Simulation summary

AgBiSr in Pnma, (0 1 0)-oriented surface, 9.9 Å film by MACE-MPA-0 (machine-learned potential) → surface energy σ 0.53 J m⁻²
CuPt2 in P63/mmc, (0001)-oriented surface, 6.6 Å film by PET-OMat-S (machine-learned potential) → surface energy σ 0.96 J m⁻²
CoTi3 in Imm2, (1 0 0)-oriented surface, 5.7 Å film by r2SCAN (remark: doubtful: it includes the strain energy of another functional's geometry) → surface energy σ 2.14 J m⁻²
Ni3Rb2S4 in Fmmm, (1 1 0)-oriented surface, 10.0 Å film by HISS (remark: doubtful: it includes the strain energy of another functional's geometry) → surface energy σ 1.15 J m⁻²